gas-phase proton-transfer ligand exchange between WO2Cl2 and (CH3)2NNH2 forming WO2(CH3N(CH3)NH)Cl + HCl; ωB97M-V//ωB97X-D3(BJ) (remark: this method missed its lab check on activation energies); H(TS) − H(separated reactants) at 298 K on the singlet (S = 0) surface: 7.3 kJ/mol
gas-phase oxidative addition Rh[MeNC(Me)NMe](CO)2 + N2H4 → Rh[MeNC(Me)NMe](NH2)2(CO)2, Me-amd: N,N'-dimethylacetamidinate; PW6B95-D3(BJ)//ωB97X-D3(BJ) (remark: the same calculation in ωB97M-V missed its lab check on activation energies; spin-contaminated); H(TS) − H(separated reactants) at 298 K on the singlet (S = 0) surface: 200.3 kJ/mol